Formula	System	Theory	Result
protonolysis reaction SnCl$_{2}$F$_{2}$(g) + HF(g) → SnClF$_{3}$(g) + HCl(g)	-	ωB97X-D3(BJ)	Sn–Cl interatomic distance for the bond that reacts in the first reactant 2.26 Å; Mayer bond order in reactant 1 of the Sn–Cl bond involved in the reaction 1.07; Hirshfeld charge of Sn in the first reactant 0.75 e; second reactant's reacting H–F bond length 0.93 Å; Mayer bond order of the reacting H-F bond in the second reactant 0.97
protonolysis reaction Sn(NH$_{2}$)$_{3}$Cl(g) + NH$_{3}$(g) → Sn(NH$_{2}$)$_{4}$(g) + HCl(g)	-	ωB97X-D3(BJ)	Sn–Cl interatomic distance for the bond that reacts in the first reactant 2.34 Å; Mayer bond order in reactant 1 of the Sn–Cl bond involved in the reaction 0.93; Hirshfeld charge of Sn in the first reactant 0.67 e; second reactant's reacting H–N bond length 1.01 Å; Mayer bond order of the reacting H-N bond in the second reactant 1.00
pre-reactive complex for the protonolysis reaction Sn(OH)Cl$_{3}$ + H$_{2}$O → Sn(OH)$_{2}$Cl$_{2}$ + HCl in the gas phase	calculated as a singlet	ωB97X-D3(BJ)	Sn–Cl separation for the bond that undergoes scission in the reaction 2.31 Å; Sn-Cl Mayer bond order (bond broken by the reaction) 0.97; H–O separation for the bond that undergoes scission in the reaction 0.97 Å; H-O Mayer bond order (bond broken by the reaction) 0.96; tin–oxygen distance for the bond that the reaction forms 2.38 Å; Mayer bond order of the Sn–O bond formed in the reaction 0.36